Computed values

aqueous Sn-O scission with OH⁻ as the etching species (SnF$_3$-OSn(OH)$_3$ cluster for SnO$_2$), 3 additional explicit water molecules, 1 M etchant, hydrolysis
functional: LC-ωPBE-D3(BJ)/SMD//B3LYP-D4
remark: this method missed its lab check; includes the metal's uptake of water; the metal may hold too few waters; forms with a further bridge, which can be much lower, were left out
Gibbs free energy of the reactant complex relative to the separated reactants at 25 °C: -240.0 kJ/mol
Gibbs energy of the activated complex for tin–oxygen bond rupture minus that of the isolated reactants at 25 °C: -166.8 kJ/mol
G(product complex) − G(separated reactants) at 25 °C: -198.9 kJ/mol

perovskite-type BaTiO$_3$, P4mm phase in a (001) film epitaxially constrained to the LaNiO$_3$ lattice, pseudocubic setting with a ≤ b
functional: DFT-PBEsol
remark: the same calculation in PBEsol on the r2SCAN+rVV10 structure missed its lab check
optical dielectric constant along the a axis: 5.92
clamped-ion permittivity along the b axis: 5.92
ε^∞_cc: 4.95

amorphous indium gallium zinc oxide with an atomic ratio of In:Ga:Zn = 2:3:1, O atom (bonded to 1 In, 2 Ga and 1 Zn at 1.91 to 2.22 Å), no defects, quench #7
functional: HSE06 on r2SCAN geometries
remark: such values missed their lab check; a learned potential made the glass; the sign means little, as η is near 1
oxygen-17 quadrupolar coupling C_Q: 2.86 MHz

amorphous In-Ga oxide (In:Ga = 2:1), O atom (bonded to 3 In and 1 Ga; 3.82 Å from the defect) at an O vacancy holding two H (charge +2; as one H on metal and a hydroxyl; the missing O was bonded to 1 In and 2 Ga; nearest metals Ga at 2.0 Å, Ga at 2.1 Å, In at 2.4 Å, In at 3.0 Å and Ga at 3.7 Å)
functional: LAK on r2SCAN geometries
remark: such values missed their lab check; a learned potential made the glass
oxygen-17 quadrupolar coupling C_Q: -3.55 MHz